Co2 Cu1 F6 (space group P4_2/mnm) / r2SCAN+U / electron effective mass mn* (density of states) 6.4 m_e / effective density of states at the conduction band edge at 300 K 4e+20 cm^-3 / energy difference from the first conduction band to the next with the same spin 2.46 eV / hole effective mass mp* 23 m_e / valence band DOS mass 21 m_e / effective density of states for holes at T = 300 K 2.4e+21 cm^-3
Co2GeF8 (space group P-1) / r2SCAN+U / electron effective mass mn* (density of states) 34 m_e / effective density of states at the conduction band edge at 300 K 5e+21 cm^-3 / energy difference from the first conduction band to the next with the same spin 0.02 eV / valence band DOS mass 25 m_e / effective density of states for holes at T = 300 K 3e+21 cm^-3 / energy separation to the next valence band of the same spin 0.03 eV
Au1 Cs1 N12 (space group C2/c) / DFT-r2SCAN / electron effective mass mn* (density of states) 5.4 m_e / effective density of states at the conduction band edge at 300 K 3.2e+20 cm^-3 / splitting between the lowest and second-lowest conduction bands 0.00 eV / hole effective mass mp* 14 m_e / valence band DOS mass 12 m_e / effective density of states for holes at T = 300 K 1.1e+21 cm^-3
In1 Na1 O6 Te2 (space group Pbca) / DFT-r2SCAN / electron effective mass mn* (density of states) 1.2 m_e / effective density of states at the conduction band edge at 300 K 3.2e+19 cm^-3 / splitting between the lowest and second-lowest conduction bands 0.00 eV / hole effective mass mp* 3.6 m_e / valence band DOS mass 4.6 m_e / effective density of states for holes at T = 300 K 2.5e+20 cm^-3
F6 Ga1 Sr1 Tl1 (space group P312) / DFT-r2SCAN / electron effective mass mn* (density of states) 1.1 m_e / effective density of states at the conduction band edge at 300 K 3.1e+19 cm^-3 / splitting between the lowest and second-lowest conduction bands 1.19 eV / hole effective mass mp* 1.6 m_e / valence band DOS mass 2.4 m_e / effective density of states for holes at T = 300 K 9.4e+19 cm^-3
Ca2 Cr1 F8 Sr1 (space group Pmmm) / r2SCAN+U / electron effective mass mn* (density of states) 20 m_e / effective density of states at the conduction band edge at 300 K 2.2e+21 cm^-3 / energy difference from the first conduction band to the next with the same spin 1.28 eV / valence band DOS mass 26 m_e / effective density of states for holes at T = 300 K 3.3e+21 cm^-3 / energy separation to the next valence band of the same spin 0.50 eV
Ga1 Gd3 S6 (space group Cmc2_1) / DFT-r2SCAN / electron effective mass mn* (density of states) 4.1 m_e / effective density of states at the conduction band edge at 300 K 2e+20 cm^-3 / energy difference from the first conduction band to the next with the same spin 0.09 eV / hole effective mass mp* 1.2 m_e / valence band DOS mass 2.3 m_e / effective density of states for holes at T = 300 K 8.6e+19 cm^-3
Ag2 Br6 K1 Sb1 (space group R3) / r2SCAN+rVV10 / electron effective mass mn* (density of states) 1.3 m_e / effective density of states at the conduction band edge at 300 K 3.5e+19 cm^-3 / splitting between the lowest and second-lowest conduction bands 0.34 eV / hole effective mass mp* 1.3 m_e / valence band DOS mass 5.0 m_e / effective density of states for holes at T = 300 K 2.8e+20 cm^-3
As2 Ca1 Sn1 Zn1 (space group Cmc2_1) / DFT-r2SCAN / electron effective mass mn* (density of states) 1.7 m_e / effective density of states at the conduction band edge at 300 K 5.6e+19 cm^-3 / splitting between the lowest and second-lowest conduction bands 0.00 eV / hole effective mass mp* 0.62 m_e / valence band DOS mass 1.1 m_e / effective density of states for holes at T = 300 K 2.7e+19 cm^-3
C11H13NO2 (space group C2) / r2SCAN+rVV10 / electron effective mass mn* (density of states) 5.0 m_e / effective density of states at the conduction band edge at 300 K 2.8e+20 cm^-3 / splitting between the lowest and second-lowest conduction bands 0.28 eV / hole effective mass mp* 3.7 m_e / valence band DOS mass 4.7 m_e / effective density of states for holes at T = 300 K 2.6e+20 cm^-3
Al2 Mn1 S3 Se1 (space group P1) / DFT-r2SCAN / electron effective mass mn* (density of states) 1.6 m_e / effective density of states at the conduction band edge at 300 K 5.2e+19 cm^-3 / energy difference from the first conduction band to the next with the same spin 0.06 eV / hole effective mass mp* 3.8 m_e / valence band DOS mass 5.8 m_e / effective density of states for holes at T = 300 K 3.5e+20 cm^-3
CsAuBr2Cl (space group I4/mmm) / r2SCAN+rVV10 / electron effective mass mn* (density of states) 1.4 m_e / effective density of states at the conduction band edge at 300 K 4.2e+19 cm^-3 / splitting between the lowest and second-lowest conduction bands 2.71 eV / hole effective mass mp* 0.17 m_e / valence band DOS mass 0.75 m_e / effective density of states for holes at T = 300 K 1.6e+19 cm^-3
alpha-lutetium pyrosilicate / DFT-r2SCAN / electron effective mass mn* (density of states) 0.48 m_e / effective density of states at the conduction band edge at 300 K 8.4e+18 cm^-3 / splitting between the lowest and second-lowest conduction bands 0.72 eV / hole effective mass mp* 12 m_e / valence band DOS mass 7.4 m_e / effective density of states for holes at T = 300 K 5e+20 cm^-3
Cd1 Ir1 O6 Te1 (space group P-31c) / DFT-r2SCAN / electron effective mass mn* (density of states) 2.4 m_e / effective density of states at the conduction band edge at 300 K 9.1e+19 cm^-3 / energy difference from the first conduction band to the next with the same spin 0.00 eV / E_CBM(opposite spin) − E_CBM 1.04 eV / hole effective mass mp* 2.5 m_e / valence band DOS mass 5.7 m_e
Ba1 Cs1 S4 V1 (space group Pnma) / r2SCAN+rVV10 / electron effective mass mn* (density of states) 4.6 m_e / effective density of states at the conduction band edge at 300 K 2.5e+20 cm^-3 / splitting between the lowest and second-lowest conduction bands 0.00 eV / hole effective mass mp* 1.3 m_e / valence band DOS mass 2.9 m_e / effective density of states for holes at T = 300 K 1.3e+20 cm^-3
Ho1 N2 Pa1 Se1 (space group I4mm) / DFT-r2SCAN / electron effective mass mn* (density of states) 1.5 m_e / effective density of states at the conduction band edge at 300 K 4.6e+19 cm^-3 / splitting between the lowest and second-lowest conduction bands 0.18 eV / hole effective mass mp* 0.70 m_e / valence band DOS mass 1.8 m_e / effective density of states for holes at T = 300 K 5.8e+19 cm^-3
F6 K1 Pb1 Rb1 (space group P-31c) / DFT-r2SCAN / electron effective mass mn* (density of states) 1.3 m_e / effective density of states at the conduction band edge at 300 K 3.6e+19 cm^-3 / splitting between the lowest and second-lowest conduction bands 0.28 eV / hole effective mass mp* 28 m_e / valence band DOS mass 27 m_e / effective density of states for holes at T = 300 K 3.5e+21 cm^-3
Co1 Mg1 O4 Sn1 (space group Imma) / r2SCAN+U / electron effective mass mn* (density of states) 0.33 m_e / effective density of states at the conduction band edge at 300 K 4.9e+18 cm^-3 / energy difference from the first conduction band to the next with the same spin 1.42 eV / hole effective mass mp* 2.4 m_e / valence band DOS mass 4.4 m_e / effective density of states for holes at T = 300 K 2.3e+20 cm^-3
Gd2 Na1 O6 W1 (space group C2/m) / r2SCAN+U / electron effective mass mn* (density of states) 7.2 m_e / effective density of states at the conduction band edge at 300 K 4.9e+20 cm^-3 / energy difference from the first conduction band to the next with the same spin 0.03 eV / hole effective mass mp* 19 m_e / valence band DOS mass 16 m_e / effective density of states for holes at T = 300 K 1.6e+21 cm^-3
O24 P6 Sn1 W3 (space group P1) / r2SCAN+U / electron effective mass mn* (density of states) 4.5 m_e / effective density of states at the conduction band edge at 300 K 2.4e+20 cm^-3 / energy difference from the first conduction band to the next with the same spin 0.01 eV / E_CBM(opposite spin) − E_CBM 0.57 eV / hole effective mass mp* 29 m_e / valence band DOS mass 10 m_e
Bi1 O1 Se2 Y1 (space group P4/nmm) / r2SCAN+rVV10 / electron effective mass mn* (density of states) 0.80 m_e / effective density of states at the conduction band edge at 300 K 1.8e+19 cm^-3 / splitting between the lowest and second-lowest conduction bands 0.13 eV / hole effective mass mp* 0.19 m_e / valence band DOS mass 1.1 m_e / effective density of states for holes at T = 300 K 2.8e+19 cm^-3
Ba1 Ca1 Hf1 O6 Sn1 (space group F-43m) / DFT-r2SCAN / electron effective mass mn* (density of states) 0.37 m_e / effective density of states at the conduction band edge at 300 K 5.7e+18 cm^-3 / splitting between the lowest and second-lowest conduction bands 0.36 eV / hole effective mass mp* 2.0 m_e / valence band DOS mass 6.1 m_e / effective density of states for holes at T = 300 K 3.8e+20 cm^-3
Ac1 Ge1 H1 Zn1 (space group P3m1) / DFT-r2SCAN / electron effective mass mn* (density of states) 0.22 m_e / effective density of states at the conduction band edge at 300 K 2.6e+18 cm^-3 / splitting between the lowest and second-lowest conduction bands 2.33 eV / hole effective mass mp* 0.18 m_e / valence band DOS mass 0.35 m_e / effective density of states for holes at T = 300 K 5.1e+18 cm^-3
C12H10Cl2N2Zn (space group P-1) / r2SCAN+rVV10 / electron effective mass mn* (density of states) 5.4 m_e / effective density of states at the conduction band edge at 300 K 3.2e+20 cm^-3 / splitting between the lowest and second-lowest conduction bands 0.09 eV / hole effective mass mp* 3.2 m_e / valence band DOS mass 4.6 m_e / effective density of states for holes at T = 300 K 2.5e+20 cm^-3
Ba2CaPbF8 (space group I4/mmm) / DFT-r2SCAN / electron effective mass mn* (density of states) 0.99 m_e / effective density of states at the conduction band edge at 300 K 2.5e+19 cm^-3 / splitting between the lowest and second-lowest conduction bands 0.98 eV / hole effective mass mp* 2.9 m_e / valence band DOS mass 5.6 m_e / effective density of states for holes at T = 300 K 3.4e+20 cm^-3
K3Na3VBr8 (space group R-3m) / r2SCAN+U+rVV10 / electron effective mass mn* (density of states) 2.0 m_e / effective density of states at the conduction band edge at 300 K 7.1e+19 cm^-3 / energy difference from the first conduction band to the next with the same spin 0.21 eV / E_CBM(opposite spin) − E_CBM 0.34 eV / hole effective mass mp* 27 m_e / valence band DOS mass 15 m_e
Ce1 K2 Sc1 Te4 (space group P2/m) / r2SCAN+rVV10 / electron effective mass mn* (density of states) 1.4 m_e / effective density of states at the conduction band edge at 300 K 4.1e+19 cm^-3 / energy difference from the first conduction band to the next with the same spin 0.05 eV / valence band DOS mass 26 m_e / effective density of states for holes at T = 300 K 3.2e+21 cm^-3 / energy separation to the next valence band of the same spin 0.71 eV
Cu1 K1 Mn1 S2 (space group Cmme) / DFT-r2SCAN / electron effective mass mn* (density of states) 1.9 m_e / effective density of states at the conduction band edge at 300 K 6.4e+19 cm^-3 / energy difference from the first conduction band to the next with the same spin 0.00 eV / hole effective mass mp* 1.7 m_e / valence band DOS mass 1.5 m_e / effective density of states for holes at T = 300 K 4.8e+19 cm^-3
Al1 Be1 H5 (space group C2/c) / DFT-r2SCAN / electron effective mass mn* (density of states) 0.60 m_e / effective density of states at the conduction band edge at 300 K 1.2e+19 cm^-3 / splitting between the lowest and second-lowest conduction bands 1.27 eV / hole effective mass mp* 1.2 m_e / valence band DOS mass 2.2 m_e / effective density of states for holes at T = 300 K 8e+19 cm^-3
Cs1 Rh5 Se8 (space group C2/m) / DFT-r2SCAN / electron effective mass mn* (density of states) 3.7 m_e / effective density of states at the conduction band edge at 300 K 1.8e+20 cm^-3 / splitting between the lowest and second-lowest conduction bands 0.22 eV / hole effective mass mp* 1.2 m_e / valence band DOS mass 1.9 m_e / effective density of states for holes at T = 300 K 6.4e+19 cm^-3
Fe2 Mn1 O24 P6 Ti3 (space group P1) / r2SCAN+U / electron effective mass mn* (density of states) 13 m_e / effective density of states at the conduction band edge at 300 K 1.1e+21 cm^-3 / energy difference from the first conduction band to the next with the same spin 0.00 eV / valence band DOS mass 15 m_e / effective density of states for holes at T = 300 K 1.5e+21 cm^-3 / energy separation to the next valence band of the same spin 0.08 eV
Cu4 Se4 Ti1 (space group I-42m) / DFT-r2SCAN / electron effective mass mn* (density of states) 2.9 m_e / effective density of states at the conduction band edge at 300 K 1.2e+20 cm^-3 / splitting between the lowest and second-lowest conduction bands 0.05 eV / hole effective mass mp* 1.8 m_e / valence band DOS mass 4.6 m_e / effective density of states for holes at T = 300 K 2.5e+20 cm^-3